Calculated properties

Q: What does r2SCAN+rVV10 give for the etch step *GaCl2 + HCl(g) → *GaCl2-Cl + H (on 1 As), where Cl is shared with Ga (HCl splitting its H-Cl bond; once the site has reacted with 2 HCl) on bare In0.5Ga0.5As(110) (1.46 nm² cell) (remark: the alloy is an ordered stand-in; the reference surface relaxed to a lower form; the site starts with other ligands than the equation's)?
A: The d(Ga–Cl) of the new bond in the product is 2.35 angstrom.